HSE06 ΔSCF on r2SCAN+rVV10 geometries predicts that a Cl atom (in Cl5Si2; bonded to Si; one of 2 alike) of reacted Si2Cl6 (split into Cl5Si2 (on Al and O) and Cl (on Al)) on pristine (0001) facet of α-phase Al2O3 (coverage = 0.73/nm2) (remark: not checked against measurements; other products may be lower) has a Cl 2p3/2 binding energy shift relative to Cl bonded to Si in gas-phase Si2Cl6 of -1.98 eV.

PBEsol ΔSCF on r2SCAN+rVV10 geometries gives a C atom (bonded to 3 H and N; one of 2 alike) of intact adsorbed SiMe3(NMe2) on hydroxylated (-111) surface of monoclinic ZrO2 with 4.5 bridging OH groups per nm² (coverage = 0.75/nm2) (remark: not checked against measurements; a bond of the surface opens) a C 1s core-level shift relative to C bonded to 3 H and one N in gas-phase SiMe3(NMe2) of -1.15 eV.